Computed values

[r²SCAN ΔSCF on r²SCAN+rVV10 geometries] (101) surface of α-cristobalite SiO₂ with a single-silanol density of 4.9 nm⁻², C atom (in C2H5OSb; bonded to 3 H and C) of the adsorbed product of the step O-Sb(OEt)2* + H → O-Sb(OEt)* + EtOH (earlier: Sb(OEt)3 binds at O-H and loses OEt as EtOH), θ = 0.61 nm⁻² (remark: its lab check passed, but had no case like this; the product may have lower forms; less sure, as electrons probably drifted into a level that the hole pulls down): BE(C 1s) relative to E_vac of the surface prior to adsorption (single-line experimental calibration) = 289.94 eV
[HSE06 ΔSCF on r²SCAN+rVV10 geometries] OH-terminated m-HfO₂(1̄11) (terminal OH: 2.3 nm⁻², bridging OH: 2.3 nm⁻²), C atom (bonded to 2 H and O, and to O of the surface) of intact adsorbed HCHO, θ = 0.76 nm⁻² (remark: its lab check passed, but had no case like this; a bond of the surface opens): BE(C 1s) relative to E_vac of the surface prior to adsorption (single-line experimental calibration) = 292.50 eV